DFT results

evGW0@r2SCAN predicts that NaRhSe2 in R-3m has a calculated smallest direct gap of 1.487 eV.

r²SCAN predicts that Na$_{2}$CdCl$_{2}$Br$_{2}$ in No. 139 has a density of 3.190 g/cm³, a mean distance to the nearest neighbour of 2.693 Å, a lattice constant a of 5.178 Å, a lattice constant c of 15.11 Å and a mean distance from the Na site to its 9 nearest neighbours of 3.429 Å.

HSE12 predicts that Hg3Cd3SeTe5 in P3m1 has a calculated band gap of 0.43 eV.

PBEsol gives Sc2HfInC in P4/mmm (+0.5% uniaxial strain along [110]) a calculated band gap of 0.00 eV.

r2SCAN+D3(BJ)-ATM predicts that Ti$_{2}$NbC$_{2}$Si in No. 187 has a volume of 12.2 Å³/atom.

vdW-DF3-opt2 predicts that GePTe3 in R-3 (+3% biaxial strain in the (0001) plane) has a volume of 29.5 Å³/atom.

HSE06 predicts that Al$_{2}$BAs$_{3}$ in No. 119 (4 GPa) has a calculated smallest direct gap of 1.681 eV.

PBEsol predicts that Nb$_{2}$NiSi$_{2}$ in No. 71 has a bulk modulus of 216 GPa.

r²SCAN gives LaYPt$_{2}$ in No. 38 a density of states within about 0.2 eV of the Fermi level of 0.651 states/eV per atom and a mean Fermi velocity of 4.903 10⁵ m/s.

PBEsol predicts that ZrGaAl2 in I4/mmm has a density of states within about 0.2 eV of the Fermi level of 0.310 states/eV per atom and a mean Fermi velocity of 6.668 10⁵ m/s.

r²SCAN gives ZrPbO4 in I-4m2 a lowest optical phonon at the zone centre (negative if imaginary) of 115.2 cm⁻¹, a mean lattice thermal conductivity at 300 K of 8.032 W/(m K), a lattice thermal conductivity across the c axis at 300 K of 10.29 W/(m K) and a mean lattice thermal conductivity at 300 K with a single isotope of each element of 8.063 W/(m K).

r²SCAN gives SnSi3 in P-3m1 (at 3 GPa) a lowest optical phonon at the zone centre (negative if imaginary) of 48.88 cm⁻¹, a mean lattice thermal conductivity at 300 K of 52.20 W/(m K), a lattice thermal conductivity across the c axis at 300 K of 60.79 W/(m K), a lattice thermal conductivity along the c axis at 300 K of 35.00 W/(m K) and a mean lattice thermal conductivity at 300 K with a single isotope of each element of 58.65 W/(m K).

r²SCAN gives Cd$_{2}$Nb$_{2}$S$_{7}$ in No. 12 a formation energy of -0.80 eV/atom.

MACE-MPA-0+D3(BJ) (machine-learned potential) gives KMg4Sb3 in R-3m (+2% biaxial strain in the (0001) plane) an energy relative to the unstrained cell of 5.136 meV/atom and a mean in-plane stress, positive in tension of 1.384 GPa.

PBEsol gives BaGaGe in P-6m2 a formation energy of -0.58 eV/atom.

HSE06 predicts that AlPO$_{4}$ (aluminium phosphate) in No. 65 has a calculated band gap of 5.29 eV. In experiments on AlPO4 (phase not stated), the optical gap is 8.1 eV.

LDA predicts that TiVSi$_{2}$ in No. 10 has a density of states within about 0.2 eV of the Fermi level of 0.733 states/eV per atom and a mean Fermi velocity of 3.349 10⁵ m/s.

r²SCAN predicts that Hf3ZrO8 in C2/m (remark: without LO-TO splitting) has a highest zone-center phonon frequency of 795 cm-1.

DD-RSH-CAM gives Gd$_{2}$Si$_{2}$O$_{7}$ (gadolinium pyrosilicate) in No. 12 ((100)-plane biaxial strain: +1.5%) a net magnetic moment of 1.27 μB/atom.

PBEsol gives K$_{2}$LaAgI$_{6}$ in No. 164 a formation energy of -1.37 eV/atom.

HSE06 gives Tl$_{2}$HfBr$_{6}$ (thallium hafnium bromide) in No. 12 a volume of 35.3 Å³/atom.

r²SCAN predicts that Ta$_{4}$GeSi in No. 97 has a resistivity times mean free path, ρλ (along c) of 13.91 10⁻¹⁶ Ω m².

PBEsol predicts that CuZn$_{2}$AlS$_{4}$ in No. 121 has a volume of 18.6 Å³/atom.

LDA gives LaY$_{5}$Sc$_{2}$O$_{12}$ in No. 1 (remark: doubtful: it includes the strain energy of another functional's geometry) an energy of mixing from Y3ScO6 and La3ScO6 in the R-3 structure of 7.960 meV/atom.